Task: estimate the DFT-LDA result for tetragonal LaAg₂Al₂ (I4/mmm, tetragonal) (+1.5% biaxial strain parallel to (110), zero out-of-plane strain).
Answer: density of states within about 0.2 eV of the Fermi energy 0.660 states/eV per atom, E(ε) − E(0) 5.508 meV per atom and mean in-plane normal stress in the tension-positive convention 2.802 GPa

Task: estimate the MACE-MPA-0 (machine-learned potential) result for tetragonal Zr₂PdCu (P4/mmm, tetragonal).
Answer: C44 41.43 GPa, Poisson's ratio ν_H in the Hill approximation 0.399, polycrystalline P-wave velocity 4.272 km s⁻¹, transverse elastic wave velocity in the polycrystal 1.752 km s⁻¹ and Debye characteristic temperature from elastic data 224.4 K

Q: What does hybrid DFT (HSE06) give for orthorhombic ordered Zn₀.₂₅Hg₀.₇₅S₀.₂₅Se₀.₅Te₀.₂₅ (Pmm2, orthorhombic)?
A: The theoretical energy gap is 0.16 eV.

Q: What does SevenNet-0 (machine-learned potential) give for hexagonal W₃Ta₂C₅ (P-6m2, hexagonal)?
A: The bulk modulus K is 335 GPa.

Q: What does DFT (r2SCAN) give for tetragonal Pt₃Zn (I4/mmm, tetragonal) (in the Ir₃Zn lattice)?
A: The ⟨d_NN⟩ is 2.698 Å and the average distance from the Pt site to its 12 nearest neighbors is 2.704 Å.

Q: What does EV93 give for ZnLa2SiO6 (R-3) (remark: doubtful)?
A: The hole effective mass (harmonic mean over directions) is 1.419 m_e.

Q: What does hybrid DFT (HSE06) give for tetragonal TaNi₆Cd (P4/mmm, tetragonal) (in the TaNi₆In lattice)?
A: The density of states within about 0.2 eV of the Fermi energy is 0.478 states/eV per atom.

Q: What does DFT-LDA give for orthorhombic TlIn₄I₅ (Immm, orthorhombic)?
A: The E_f is -0.79 eV atom⁻¹.

Task: estimate the DFT (PBEsol) result for Mo3Ru2Ni (P-6m2) (remark: without LO-TO splitting).
Answer: highest-frequency Γ mode without LO–TO splitting 253 cm-1

Q: What does PET-OMat-S (machine-learned potential) give for orthorhombic VWIrCu (Pmmm, orthorhombic)?
A: The lowest q = 0 optical phonon frequency ν_opt (minus sign if imaginary) is 113.2 cm-1.

Q: What does hybrid DFT (HSE06) give for monoclinic Mg₂C₃ (C2/m, monoclinic) (ε = +3.6% along [001], all other strain components zero) (remark: without LO-TO splitting)?
A: The highest-frequency Γ mode without LO–TO splitting is 1712 cm-1.

Task: estimate the N12-SX result for monoclinic Au₂AsPO₈ (C2, monoclinic) (remark: doubtful: it includes the strain energy of another functional's geometry).
Answer: formation energy referenced to the C2/c phases of AuPO₄ and AuAsO₄ 5.080 meV per atom

Task: estimate the GW (G0W0 from HSE06) result for B4P3N (Imm2).
Answer: theoretical energy gap 1.13 eV

Q: What does PET-OMAD-S (machine-learned potential) give for cubic W₃Te (Pm-3n, cubic)?
A: The E_f is 0.71 eV atom⁻¹.

Q: What does hybrid DFT (HSE06) give for orthorhombic NbCr₃ (Immm, orthorhombic) (in the VCr₃ lattice) (remark: without LO-TO splitting)?
A: The highest-frequency Γ mode without LO–TO splitting is 408 cm-1.

Task: estimate the B1WC result for orthorhombic ordered BeSe₀.₅S₀.₅ (Cmmm, orthorhombic).
Answer: theoretical energy gap 3.93 eV

Q: What does DFT (r2SCAN) give for orthorhombic Sc₃Hf₂AlRh₆ (Immm, orthorhombic)?
A: The longest Al bond length in the first coordination shell is 2.773 Å.

Task: estimate the MACE-MPA-0 (machine-learned potential) result for cubic TiAuGa (F-43m, cubic) (-3.6% (001) biaxial strain).
Answer: E(ε) − E(0) 8.513 meV per atom and mean in-plane normal stress in the tension-positive convention -1.818 GPa

Task: estimate the MACE-MPA-0 (machine-learned potential) result for MgHg3O4 (Pmmm) (remark: doubtful: it relaxed to a cell whose proportions differ from the given one's by over 8%).
Answer: mean atomic volume 14.6 Å^3/atom

Task: estimate the DFT (r2SCAN) result for orthorhombic ordered Ga₀.₈Al₀.₂N (Imm2, orthorhombic) (remark: without LO-TO splitting).
Answer: highest-frequency Γ mode without LO–TO splitting 740 cm-1

Q: What does DFT (PBEsol) give for hexagonal Hf₄CuC₂S (P-6m2, hexagonal)?
A: The volumetric mass density is 11.71 g/cm3, the ⟨d_NN⟩ is 2.376 Å, the lattice parameter a is 3.287 Å, the c-axis length is 12.64 Å and the average distance from the Cu site to its 12 nearest neighbors is 3.035 Å.

Task: estimate the DFT (r2SCAN) result for monoclinic PdAl₃ (P2₁/m, monoclinic).
Answer: average distance from the Pd site to its 12 nearest neighbors 2.775 Å

Q: What does HSE12s give for tetragonal La₄Zn₂O (I4/mmm, tetragonal)?
A: The mean atomic volume is 27.4 Å^3/atom.

Q: What does PET-OMAD-S (machine-learned potential) give for trigonal Pd₃MgIn₂ (P-3m1, trigonal)?
A: The bulk modulus K is 119 GPa.

Task: estimate the WC result for orthorhombic InAl₅P₆ (C222, orthorhombic) (remark: doubtful: it includes the strain energy of another functional's geometry).
Answer: E_f -0.53 eV atom⁻¹

Q: What does r2SCAN+D3(BJ) give for BaSrSi4 (F-43m)?
A: The electron effective mass is 0.16 m_e.

Task: estimate the DFT-LDA result for tetragonal Ga₃BP₄ (P-4m2, tetragonal) (+0.75% (001) biaxial strain) (remark: without LO-TO splitting).
Answer: highest-frequency Γ mode without LO–TO splitting 632 cm-1

Task: estimate the LDA (VWN) result for monoclinic In₆Sb₃Te₂Se (C2/m, monoclinic).
Answer: density of states within about 0.4 eV of the Fermi energy 0.398 states/eV per atom

Q: What does DFT (PBEsol) give for tetragonal TiWGe (I4mm, tetragonal)?
A: The volumetric mass density is 11.10 g/cm3, the ⟨d_NN⟩ is 2.706 Å, the lattice parameter a is 3.296 Å, the c-axis length is 8.383 Å and the average distance from the Ge site to its 10 nearest neighbors is 2.734 Å.

Task: estimate the rVV10+U result for cubic BaFeO3 (Pm-3m).
Answer: theoretical energy gap 0.00 eV

Task: estimate the rVV10 result for monoclinic CaThBr₆ (C2/m, monoclinic).
Answer: hole effective mass (harmonic mean over directions) 1.768 m_e, VRH shear modulus G 9.23 GPa, modulus of elasticity (Hill average) 23.83 GPa, max. Γ phonon freq. (computed cell) 217.7 cm-1 and Poisson's ratio ν_H in the Hill approximation 0.291

Task: estimate the MACE-MPA-0 (machine-learned potential) result for tetragonal CaTa₂O₆ (P4/mmm, tetragonal).
Answer: bulk modulus K 195 GPa